Simulation summary

compound & symmetry & case & functional & lowest q = 0 optical phonon frequency ν_opt (minus sign if imaginary) [1/cm] \\
\hline
ordered Ga₁.₅Al₀.₅NP & Cmm2, no. 35 & - & r²SCAN & 129.1 \\
VMnGa & I4mm, no. 107 & using the VMnAl cell parameters & MACE-MPA-0 (machine-learned potential) & 130.5 \\